Task: estimate the r2SCAN result for Sn-substituted Pca2₁ HfO2, 6.25% of cation sites ((111) thin film under -2% epitaxial strain, equal biaxial, one Hf30Sn2O64 SQS supercell, single-domain, Cartesian 1 along the longest lattice vector of the polar cell, 3 along +P with fluorite as the zero of polarization) (remark: not checked against measurements).
Answer: effective piezoelectric coefficient d33,f of a clamped film along the film normal -2.80 pm/V

Task: estimate the r2SCAN+rVV10 result for polar o-HfO2 with 3.12% of the cations replaced by Ba and 1.56% of the O sites left vacant as compensation ((001) thin film under 0% epitaxial strain, equal biaxial, one Hf31BaO63 SQS supercell, single-domain, Cartesian 1 along the longest lattice vector of the polar cell, 3 along +P with fluorite as the zero of polarization) (remark: not checked against measurements).
Answer: effective piezoelectric coefficient d33,f of a clamped film along the film normal -3.71 pm/V

Task: estimate the LDA result for polar o-ZrO2 with 6.25% of the cations replaced by Sc and 1.56% of the O sites left vacant as compensation ((111) thin film under -3% epitaxial strain, equal biaxial, one Zr30Sc2O63 SQS supercell, single-domain, Cartesian 1 along the longest lattice vector of the polar cell, 3 along +P with fluorite as the zero of polarization) (remark: not checked against measurements).
Answer: effective piezoelectric coefficient d33,f of a clamped film along the film normal -4.15 pm/V

Q: What does LDA give for wurtzite AlN with Mg on 25% of the cation sites and Ta on 12.5% of the cation sites ((0001) film at -1% biaxial strain, one quasi-random Al30Mg12Ta6N48 cell, single domain) (remark: the same calculation in r2SCAN+rVV10 missed its lab check)?
A: The effective piezoelectric coefficient d33,f of a clamped film along the film normal is 8.08 pm/V.

Q: What does r2SCAN give for Ge-substituted Pca2₁ ZrO2, 9.38% of cation sites (0 GPa, Zr29Ge3O64 quasirandom supercell, single configuration, single domain, 1-axis on the long axis, 3-axis on the polarization vector as defined from cubic fluorite) (remark: not checked against measurements; the polar phase is strongly distorted)?
A: The film piezoelectric modulus d33,f under substrate clamping, along c is -7.66 pm/V.

Q: What does r2SCAN+rVV10 give for wurtzite-type Al0.75Sc0.25N containing Si at 6.25% of cation sites and charge-balancing cation vacancies at 2.08% of cation sites ((0001) thin film under +2% biaxial strain, one quasirandom Al32Sc12Si3N48 supercell, monodomain state) (remark: this method missed its lab check)?
A: The effective piezoelectric coefficient d33,f of a clamped film along the film normal is 14.73 pm/V.

Q: What does LDA give for Ce-substituted Pca2₁ HfO2, 12.5% of cation sites ((001) thin film under 0% epitaxial strain, equal biaxial, one Hf28Ce4O64 SQS supercell, single-domain, Cartesian 1 along the longest lattice vector of the polar cell, 3 along +P with fluorite as the zero of polarization) (remark: not checked against measurements)?
A: The effective piezoelectric coefficient d33,f of a clamped film along the film normal is -4.07 pm/V.

Task: estimate the r2SCAN+rVV10 result for polar orthorhombic Hf0.5Zr0.5O2 (space group Pca2_1) with 12.5% of the cations replaced by Al and 12.5% by Nb (0 GPa, Hf12Zr12Al4Nb4O64 quasirandom supercell, single configuration, single domain, 1-axis on the long axis, 3-axis on the polarization vector as defined from cubic fluorite) (remark: not checked against measurements; functionals disagree widely).
Answer: film piezoelectric modulus d33,f under substrate clamping, along c -6.14 pm/V

Q: What does LDA give for wurtzite ZnO with Mg on 66.7% of the cation sites ((0001) film at +2% biaxial strain, one quasi-random Mg32Zn16O48 cell, single domain) (remark: the same calculation in r2SCAN+rVV10 missed its lab check)?
A: The effective piezoelectric coefficient d33,f of a clamped film along the film normal is 25.41 pm/V.

Q: What does LDA give for wurtzite-structure AlN containing 8.33 at.% zinc and 8.33 at.% hafnium relative to total cations ((0001) thin film under -3% biaxial strain, one quasirandom Al40Zn4Hf4N48 supercell, monodomain state) (remark: the same calculation in r2SCAN+rVV10 missed its lab check)?
A: The effective piezoelectric coefficient d33,f of a clamped film along the film normal is 3.51 pm/V.

Q: What does PBEsol give for polar o-ZrO2 with 6.25% of the cations replaced by Sr and 3.12% of the O sites left vacant as compensation ((111) thin film under -2% epitaxial strain, equal biaxial, one Zr30Sr2O62 SQS supercell, single-domain, Cartesian 1 along the longest lattice vector of the polar cell, 3 along +P with fluorite as the zero of polarization) (remark: not checked against measurements; functionals disagree widely)?
A: The effective piezoelectric coefficient d33,f of a clamped film along the film normal is -6.60 pm/V.

Q: What does r2SCAN+rVV10 give for wurtzite GaN with B on 16.7% of the cation sites ((0001) film at +1% biaxial strain, one quasi-random Ga40B8N48 cell, single domain) (remark: this method missed its lab check; linear only in small strains; functionals disagree widely)?
A: The effective piezoelectric coefficient d33,f of a clamped film along the film normal is -3.79 pm/V.